1. Ag3SeF (R3, rhombohedral): SevenNet-0 (machine-learned potential) elastic modulus C44 9.95 GPa, isotropic Poisson ratio (VRH) 0.401, polycrystalline P-wave velocity 2.652 km s⁻¹, speed of sound (shear waves, polycrystal) 1.078 km s⁻¹, Debye characteristic temperature from elastic data 130.9 K
2. BaLi4P2 (R-3m, rhombohedral): SevenNet-0+D3(BJ) (machine-learned potential) elastic modulus C44 10.20 GPa, isotropic Poisson ratio (VRH) 0.273, polycrystalline P-wave velocity 4.631 km s⁻¹, speed of sound (shear waves, polycrystal) 2.588 km s⁻¹, Debye characteristic temperature from elastic data 324.9 K
3. Al4CuAg (P4/mmm, tetragonal): MACE-MPA-0 (machine-learned potential) elastic modulus C44 48.00 GPa, isotropic Poisson ratio (VRH) 0.313, polycrystalline P-wave velocity 5.606 km s⁻¹, speed of sound (shear waves, polycrystal) 2.927 km s⁻¹, Debye characteristic temperature from elastic data 374.6 K
4. AlGaHgSe4 (I-4, tetragonal): PET-OMAD-S+D3(BJ) (machine-learned potential) elastic modulus C44 31.98 GPa, maximum zone-centre phonon frequency ω_max of the modelled cell 386.3 cm^-1, isotropic Poisson ratio (VRH) 0.280, polycrystalline P-wave velocity 3.397 km s⁻¹, speed of sound (shear waves, polycrystal) 1.879 km s⁻¹, Debye characteristic temperature from elastic data 215.9 K
5. Ga3PdSc2 (P3m1, trigonal): PET-MAD-S 1.6 (machine-learned potential) elastic modulus C44 57.07 GPa, isotropic Poisson ratio (VRH) 0.280, polycrystalline P-wave velocity 4.909 km s⁻¹, speed of sound (shear waves, polycrystal) 2.714 km s⁻¹, Debye characteristic temperature from elastic data 343.5 K
6. CuGaSn (F-43m): r2SCAN elastic modulus C44 26.00 GPa, isotropic Poisson ratio (VRH) 0.355, polycrystalline P-wave velocity 3.905 km s⁻¹, speed of sound (shear waves, polycrystal) 1.851 km s⁻¹, Debye characteristic temperature from elastic data 232.6 K
7. Ta2BaAs2O11 (R-3m, rhombohedral): MACE-MPA-0 (machine-learned potential) elastic modulus C44 37.69 GPa, isotropic Poisson ratio (VRH) 0.261, polycrystalline P-wave velocity 4.906 km s⁻¹, speed of sound (shear waves, polycrystal) 2.790 km s⁻¹, Debye characteristic temperature from elastic data 364.3 K
8. Sr2AgGa (P4/mmm): MACE-MPA-0 (machine-learned potential) elastic modulus C44 19.45 GPa, isotropic Poisson ratio (VRH) 0.221, polycrystalline P-wave velocity 3.235 km s⁻¹, speed of sound (shear waves, polycrystal) 1.936 km s⁻¹, Debye characteristic temperature from elastic data 204.2 K
9. CuYOSe (P4/nmm, tetragonal): MACE-MPA-0 (machine-learned potential) elastic modulus C44 11.04 GPa, isotropic Poisson ratio (VRH) 0.336, polycrystalline P-wave velocity 4.065 km s⁻¹, speed of sound (shear waves, polycrystal) 2.022 km s⁻¹, Debye characteristic temperature from elastic data 263.0 K
10. Ca2SeF2 (I4/mmm, tetragonal): PET-MAD-S 1.6+D3(BJ) (machine-learned potential) elastic modulus C44 18.74 GPa, isotropic Poisson ratio (VRH) 0.278, polycrystalline P-wave velocity 5.316 km s⁻¹, speed of sound (shear waves, polycrystal) 2.950 km s⁻¹, Debye characteristic temperature from elastic data 377.7 K
11. GaZn2Ti (P4/mmm, tetragonal): PET-OMat-S (machine-learned potential) elastic modulus C44 67.85 GPa, isotropic Poisson ratio (VRH) 0.242, polycrystalline P-wave velocity 5.080 km s⁻¹, speed of sound (shear waves, polycrystal) 2.964 km s⁻¹, Debye characteristic temperature from elastic data 395.8 K
12. ZnPd3Fe2 (P4/mmm, tetragonal): SevenNet-l3i5 (machine-learned potential) elastic modulus C44 65.42 GPa, isotropic Poisson ratio (VRH) 0.394, polycrystalline P-wave velocity 5.677 km s⁻¹, speed of sound (shear waves, polycrystal) 2.376 km s⁻¹, Debye characteristic temperature from elastic data 331.0 K
13. CoTi5 (P4/mmm, tetragonal): PET-OMat-S (machine-learned potential) elastic modulus C44 58.95 GPa, isotropic Poisson ratio (VRH) 0.329, polycrystalline P-wave velocity 5.805 km s⁻¹, speed of sound (shear waves, polycrystal) 2.930 km s⁻¹, Debye characteristic temperature from elastic data 389.6 K
14. Al3IrMg2 (P63/mmc, hexagonal): PET-OMat-S (machine-learned potential) elastic modulus C44 51.02 GPa, isotropic Poisson ratio (VRH) 0.304, polycrystalline P-wave velocity 5.524 km s⁻¹, speed of sound (shear waves, polycrystal) 2.929 km s⁻¹, Debye characteristic temperature from elastic data 379.7 K
15. MoNbTiP3 (R3, rhombohedral): PET-MAD-S 1.6 (machine-learned potential) elastic modulus C44 167.2 GPa, isotropic Poisson ratio (VRH) 0.209, polycrystalline P-wave velocity 7.287 km s⁻¹, speed of sound (shear waves, polycrystal) 4.419 km s⁻¹, Debye characteristic temperature from elastic data 588.8 K
16. CaSiO2S (P4mm, tetragonal): MACE-MPA-0 (machine-learned potential) elastic modulus C44 64.36 GPa, isotropic Poisson ratio (VRH) 0.257, polycrystalline P-wave velocity 8.463 km s⁻¹, speed of sound (shear waves, polycrystal) 4.839 km s⁻¹, Debye characteristic temperature from elastic data 667.8 K
17. Al3CoLa3Si2 (P-62m, hexagonal): PET-OMat-S (machine-learned potential) elastic modulus C44 72.91 GPa, isotropic Poisson ratio (VRH) 0.242, polycrystalline P-wave velocity 5.111 km s⁻¹, speed of sound (shear waves, polycrystal) 2.982 km s⁻¹, Debye characteristic temperature from elastic data 354.5 K
18. MgSrC2O6 (R-3, rhombohedral): MACE-MPA-0 (machine-learned potential) elastic modulus C44 27.42 GPa, isotropic Poisson ratio (VRH) 0.309, polycrystalline P-wave velocity 6.160 km s⁻¹, speed of sound (shear waves, polycrystal) 3.236 km s⁻¹, Debye characteristic temperature from elastic data 471.9 K
19. PdZrP (P-62m, hexagonal): PET-OMat-S (machine-learned potential) elastic modulus C44 86.40 GPa, isotropic Poisson ratio (VRH) 0.311, polycrystalline P-wave velocity 5.566 km s⁻¹, speed of sound (shear waves, polycrystal) 2.916 km s⁻¹, Debye characteristic temperature from elastic data 384.2 K
20. InCuSiTe4 (I-4, tetragonal): SevenNet-0 (machine-learned potential) elastic modulus C44 11.95 GPa, isotropic Poisson ratio (VRH) 0.347, polycrystalline P-wave velocity 2.632 km s⁻¹, speed of sound (shear waves, polycrystal) 1.275 km s⁻¹, Debye characteristic temperature from elastic data 134.7 K
21. AuSr2O2Cl (R-3m, rhombohedral): MACE-MPA-0 (machine-learned potential) elastic modulus C44 6.20 GPa, isotropic Poisson ratio (VRH) 0.380, polycrystalline P-wave velocity 3.402 km s⁻¹, speed of sound (shear waves, polycrystal) 1.499 km s⁻¹, Debye characteristic temperature from elastic data 177.8 K
22. AgNi2Ta (P4/mmm, tetragonal): MACE-MPA-0 (machine-learned potential) elastic modulus C44 66.08 GPa, isotropic Poisson ratio (VRH) 0.336
23. Al2YSc3N6 (P-3m1, trigonal): PBEsol elastic modulus C44 136.9 GPa, isotropic Poisson ratio (VRH) 0.232, polycrystalline P-wave velocity 9.236 km s⁻¹, speed of sound (shear waves, polycrystal) 5.458 km s⁻¹, Debye characteristic temperature from elastic data 816.0 K
24. TaSiBi (P4/nmm): PBEsol elastic modulus C44 98.34 GPa, isotropic Poisson ratio (VRH) 0.236, polycrystalline P-wave velocity 4.438 km s⁻¹, speed of sound (shear waves, polycrystal) 2.609 km s⁻¹, Debye characteristic temperature from elastic data 321.7 K